Computed values

At the r²SCAN+rVV10 level, a short-circuited Au(111)/wurtzite Al₀.₆₇Sc₀.₃₃N(0001)/Au(111) capacitor (8 cation planes thick, ordered alloy with zigzag chains of the rarer cation, fcc Au strained to fit the film, abrupt single-domain model, at the interface that the polarization points toward) (remark: not checked against measurements; an electrode reconstructed) shows a density of atomic contacts across the interface between film-side Al and electrode-side Au of 7.2 per nm², a shortest contact distance between film Al and electrode Au atoms of 2.59 Å, an average Al(film)–Au(electrode) contact distance of 2.64 Å, a density of atomic contacts across the interface between film-side Sc and electrode-side Au of 14.5 per nm², a shortest contact distance between film Sc and electrode Au atoms of 2.89 Å and an average Sc(film)–Au(electrode) contact distance of 3.19 Å.